{"formula": "adsorbate-free Rh(111)", "case": "C atom (in C8H13Pt; bonded to 3 H and Pt; C-Pt 2.02 Å) of the adsorbed product of the step Pt(MeCp)Me3 → Pt(MeCp)Me2* + Me*, coverage 1.01 per nm²", "xc": "r2SCAN on r2SCAN+rVV10 geometries", "remark": "the product may have lower forms", "Bader atomic charge q(C) in the electronic ground state [e]": -0.17, "q_Bader(C) with the core hole (hole charge included) [e]": -1.04, "ΔN_Bader of the adsorbate (core-hole state minus ground state, overestimates charge transfer)": 0.67}
{"formula": "hydroxyl-covered monoclinic HfO2(-111) with OH densities of 2.3 nm⁻² (terminal) and 2.3 nm⁻² (bridging)", "case": "C atom (in C4H11O3Si; bonded to 3 H and C; one of 2 alike) of the adsorbed product of the step O-Si(OEt)3* + H2O → O-Si(OH)(OEt)2* + EtOH (earlier: Si(OEt)4 binds at O-H and loses OEt as EtOH), coverage 0.76 per nm²", "xc": "r2SCAN on r2SCAN+rVV10 geometries", "remark": "the product may have lower forms", "Bader atomic charge q(C) in the electronic ground state [e]": 0.04, "q_Bader(C) with the core hole (hole charge included) [e]": -1.08, "ΔN_Bader of the adsorbate (core-hole state minus ground state, overestimates charge transfer)": 0.11, "max–min spread in initial-state C 1s chemical shifts among like atoms [eV]": 0.22}
{"formula": "OH-terminated α-cristobalite SiO2(101) bearing 4.9 single Si–OH groups per square nanometer", "case": "C atom (in C6H18N3Zr; bonded to 3 H and N; one of 2 alike) of the adsorbed product of the step O-Zr(NEtMe)3* + NH3 → O-Zr(NH2)(NEtMe)2* + HNEtMe (earlier: Zr(NEtMe)4 binds at O-H and loses NEtMe as HNEtMe), coverage 0.61 per nm²", "xc": "r2SCAN on r2SCAN+rVV10 geometries", "remark": "the product may have lower forms", "Bader atomic charge q(C) in the electronic ground state [e]": 0.44, "q_Bader(C) with the core hole (hole charge included) [e]": -0.73, "ΔN_Bader of the adsorbate (core-hole state minus ground state, overestimates charge transfer)": 0.10, "max–min spread in initial-state C 1s chemical shifts among like atoms [eV]": 0.34}
{"formula": "clean Ge(100)-p(2×2) with buckled dimers", "case": "C atom (bonded to H and 2 C, and to Ge of the surface) of intact adsorbed pyrrole, coverage 0.78 per nm²", "xc": "r2SCAN on r2SCAN+rVV10 geometries", "Bader atomic charge q(C) in the electronic ground state [e]": -0.15, "q_Bader(C) with the core hole (hole charge included) [e]": -1.28, "ΔN_Bader of the adsorbate (core-hole state minus ground state, overestimates charge transfer)": 0.34}